compound; system; method; remark; min. stable charge state [e]
monoclinic HfO2; (Mg_Hf + V_O) complex; hybrid DFT (HSE06); shallow levels aren't counted; -2